HSE06 gives C on O's site in MgO [Fm-3m] (net spin 2 μB at charge +2 and 3 μB at charge +1) (remark: one charge is never the lowest (negative U); one vibration describes it poorly; such values missed their lab check) an effective phonon energy (charge +2, along the +2/+1 configuration coordinate) of 122 meV and an effective phonon energy (charge +1, along the +2/+1 configuration coordinate) of 48 meV.
HSE06 ΔSCF on r2SCAN geometries predicts that the F-Si pair (FO–SiGe) in rutile GeO$_2$ [P4$_2$/mnm, tetragonal] (charge +1, atom: O with 1 Si at 1.70 Å and 2 Ge at 1.89 Å, 1.7 Å from the defect) (remark: such values missed their lab check) has a core-level O 1s binding-energy shift (relative to the perfect crystal) of 0.85 eV.
r2SCAN ΔSCF on r2SCAN+rVV10 geometries predicts that a surface F atom (bonded to Al; accepting an H bond from Br; 0.1 Å below the adsorbate-free surface's top heavy atom) beside intact adsorbed HBr on AlN(0001), with three F for every four top Al atoms (coverage 1.00 per nm²) (remark: its lab check passed, but had no case like this; the slab has an unscreened polarization field; the slab's own field lowers the top's lines by roughly 0.55 eV against the substrate's; at best metastable, as a reacted form is lower; a bond of the surface opens) has a core-level F 1s binding energy (from the vacuum level of the adsorbate-free surface, calibrated to one measured line) of 691.38 eV.
HISS gives interstitial F near the interface of amorphous Al2O3 on amorphous InGaZn4O7 (5.3 Å into the amorphous Al2O3 from interface 1, bonded to 2 Al at charge +1, bonded to 1 Al at charge -1) (remark: one site in one model; includes a wider rearrangement of the stack; involves a charge at which the stack's own anions bond to each other; its depth differs with its charge; the same calculation in HSE06 missed its lab check) a transition level above valence band of amorphous InGaZn4O7 (+1/-1) of 1.44 eV.
PBEsol ΔSCF on r2SCAN+rVV10 geometries gives a Cl atom (in Cl4Ta; bonded to Ta, and to Cu of the surface; one of 3 alike) of the adsorbed product of the step TaCl5 → TaCl4* + Cl* on adsorbate-free Cu(111) (at a coverage of 1.14/nm²) (remark: its lab check passed, but had no case like this; the product may have lower forms) a core-level Cl 2p3/2 binding energy (from the Fermi level, calibrated to one measured line) of 198.69 eV.
r²SCAN predicts that C on O's site next to Ti on In's site in bixbyite In2O3 [Ia-3] (charge +1, on the In site with 6 O at 2.13 to 2.23 Å, atom: O with 1 C at 1.53 Å, 1 Ti at 2.03 Å and 2 In at 2.40 to 2.42 Å, 1.5 Å from the defect) has a Bader charge of O (ground state) of -1.15 e and a change in the Bader charge of O (from the perfect crystal) of 0.14 e.
harmonic transition-state theory on r2SCAN+rVV10//rev-vdW-DF2 gives Ru(CO)$_5$* → Ru(CO)$_4$* + CO* on Ru(0001) with 3.8 CO/nm² preadsorbed (in-plane cell area 1.59 nm²) (remark: the same calculation in rev-vdW-DF2 missed its lab check on clean surfaces' barriers; the saddle is mainly another motion than the bond's breaking; may be too fast, as any rise to the separated fragments isn't counted) a log10 of the reaction probability per collision from the gas (300 °C, if the layer doesn't block it) of 0.0.
PBEsol on HSE06 geometries gives a C vacancy (charge +2; 0.8 Å into the 4H-SiC from the interface; nearest its centre are O at 0.3 Å, Si at 1.7 Å and Si at 1.9 Å) in a stack of SiO2 on 4H-SiC(11-20) (remark: atoms' shifts narrowly missed their lab check; one small model of the interface; atoms move off their sites) an initial-state O 1s binding-energy shift caused by the defect (one atom 0.3 Å from the defect's centre) of 2.66 eV, an initial-state Si 2p binding-energy shift caused by the defect (one atom 1.7 Å from the defect's centre) of 2.10 eV, an initial-state Si 2p binding-energy shift caused by the defect (one atom 1.9 Å from the defect's centre) of 1.91 eV, an initial-state Si 2p binding-energy shift caused by the defect (one atom 2.0 Å from the defect's centre) of 1.75 eV, an initial-state O 1s binding-energy shift caused by the defect (mean over 2 atoms 2.6 Å from the defect's centre) of 1.40 eV and an initial-state O 1s binding-energy shift caused by the defect (one atom 2.7 Å from the defect's centre) of 0.99 eV.
r2SCAN+rVV10 predicts that the band of the rock of CH3 bonded to Si (the highest in wavenumber of 3 such; 3 modes per cell) at the reacting site after the step SiHMe3 → SiMe3* + H* on adsorbate-free Ir(111) (in-plane cell area of 1.0 nm²) (remark: not checked against measurements; the product may have lower forms) has an infrared intensity (per cell, field normal to the surface) of 70 km/mol.
r2SCAN+rVV10 gives the reaction F* + H* → HF(g) (recombinative desorption) at the two atoms of one dimer (Ge-F and Ge-H) on otherwise H-covered Ge(001)-2×1 (2.56 nm² cell) a zero-point correction to the activation barrier of -0.08 eV and a zero-point correction to the reaction energy (to the separated products) of -0.01 eV.
HSE06 predicts that the Si-Zr pair (SiAl–ZrAl) in α-Al$_2$O$_3$ [R-3c, rhombohedral] (charge -1, spin 1/2, about C1 symmetry, nucleus: O with 4 Al at 1.88 to 1.97 Å, 3.42 Å from the atom with the most spin) (remark: this charge is never the stable one) has an isotropic ¹⁷O hyperfine coupling a of -18.2 MHz, an axial ¹⁷O hyperfine coupling b (A∥ = a + 2b) of -1.45 MHz, a quadrupole coupling eQVzz/h of ¹⁷O of 2.30 MHz, a field-gradient asymmetry η of 0.71, a net spin on the atom (in its Voronoi cell) of 0.022 electrons and a net s spin on the atom (in its PAW sphere) of 0.002 electrons.
PBEsol on rescaled r2SCAN geometries predicts that He bound to the N vacancy in TaN [P-62m, hexagonal] (He adjacent to 3 Ta and 1 N) (remark: not checked against measurements) has a binding energy of interstitial He to the vacancy (positive if they attract, without zero-point energy) of 1.09 eV and a binding energy of interstitial He to the vacancy (positive if they attract, with zero-point energy from r2SCAN) of 1.15 eV.
PBEsol on HSE06 geometries predicts that the Au-Sn pair (AuSi–SnSi) in Si (charge 0, spin 1/2, about Cs symmetry, nucleus: Si with 3 Si at 2.32 to 2.36 Å and 1 Au at 2.36 Å, 4.13 Å from the atom with the most spin) has a net spin on the atom (in its Voronoi cell) of 0.012 electrons.
r2SCAN+rVV10 gives the reaction Ga(acac)2* + F* + Hacac(g) → Ga(acac)3* + HF(g) at a top Ga atom (originally bonded to 6 F) on GaF$_3$ (01-12) facet at its site of sixfold coordination (surface area of 2.01 nm² per cell) (remark: not checked against measurements; a state may be metastable) a reaction energy of the ligand's uptake of 1.23 eV.
PBE0-D3(BJ) on r2SCAN+rVV10 geometries gives the reaction Al-N + NH3 → Al-NH2 + H-N of one molecule with one Al-N bond in amorphous Al3O3N (at one 1.88 Å bond picked for a low transition state and for a low product, with the attacked Al bonded to 4 O and 1 N, and the leaving N to 4 Al at angles of 89°, 109° and 110° to the bond) (remark: the same calculation in r2SCAN+rVV10 missed its lab check on reaction energies; a learned potential made the glass; other bonds change too; the search is unsure in glasses with a metal; the attacked bond doesn't fully break) a reaction energy (from the free gas and the empty glass, negative if favourable) of -1.08 eV.
rev-vdW-DF2 with HSE06 band edges predicts that substitutional Cd on the Zn site (CdZn) in zinc-blende ZnS [F-43m, cubic] (chemical potentials referenced to the elemental phases) (remark: not checked against measurements) has a formation energy with Fermi level in mid gap of 0.59 eV and a most stable charge with Fermi level in mid gap of 0.00 e.